Simulation summary

NiCe2N2 (space group I4/mmm) by r²SCAN → ΔE_f -1.36 eV atom⁻¹
C13H14O2S2 (space group P-1) by r2SCAN+rVV10 → ΔE_f -0.12 eV atom⁻¹
AlPd12Sc3 (space group P4/mmm) by r²SCAN → ΔE_f -0.80 eV atom⁻¹
Bi2Sc6As (space group P-62m) by r²SCAN → ΔE_f -0.79 eV atom⁻¹
C8H8Cl4N4Zn (space group Cmcm) by r2SCAN+rVV10 → ΔE_f -0.40 eV atom⁻¹
InRu2La2 (space group Immm) by r²SCAN → ΔE_f -0.33 eV atom⁻¹
Ir3Rh3W2 (space group Pm) by r²SCAN → ΔE_f -0.33 eV atom⁻¹
ordered Hf0.25Ti0.75Pd3 (space group P4/mmm) by r²SCAN → ΔE_f -0.70 eV atom⁻¹
Pu3CaK2O12 (space group C2/m) by r²SCAN → ΔE_f -2.57 eV atom⁻¹
Ta2O9Se2 (space group P2_1/c) by r²SCAN → ΔE_f -2.04 eV atom⁻¹
MoNb2 (space group I4/mmm) by r²SCAN → ΔE_f -0.10 eV atom⁻¹
Ga2InYBr6 (space group R3) by r2SCAN+rVV10 → ΔE_f -1.16 eV atom⁻¹